Computed values

## SnIn2GeP4 [Fmm2, no. 42]
r2SCAN results
length of lattice vector a: 7.960 angstrom
unit-cell parameter b: 9.393 angstrom
c-axis length: 10.29 angstrom
volumetric mass density: 4.704 g/cm3
⟨dNN⟩: 2.435 angstrom
minimum first-shell distance around Ge: 2.330 angstrom

## La2Y3LuO9 [P3m1]
HSE06 results
length of lattice vector a: 3.731 angstrom
c-axis length: 17.80 angstrom
volumetric mass density: 6.681 g/cm3
⟨dNN⟩: 2.311 angstrom

## SrPd2In [P63/mmc, no. 194]
r2SCAN results
length of lattice vector a: 4.626 angstrom
c-axis length: 10.30 angstrom
volumetric mass density: 7.227 g/cm3
⟨dNN⟩: 2.818 angstrom
minimum pair distance r_min around Pd sites: 2.723 angstrom

## WMoRu2 [P4/mmm, no. 123]
r2SCAN results
length of lattice vector a: 2.772 angstrom
c-axis length: 7.653 angstrom
volumetric mass density: 13.61 g/cm3
⟨dNN⟩: 2.738 angstrom